Mo1 Nb3 Ru2 in P4/mmm, (110) slab, 9.0 Å slab | DFT-r2SCAN | avg. NN distance rNN: 2.650 angstrom | geometric slab thickness excluding atomic radii: 6.821 angstrom | shortest interatomic distance d_min: 2.531 angstrom
AgCl (silver chloride) in R3m, (11-20) slab, 6.3 Å slab | DFT-PBEsol | avg. NN distance rNN: 2.488 angstrom | geometric slab thickness excluding atomic radii: 4.798 angstrom | shortest interatomic distance d_min: 2.458 angstrom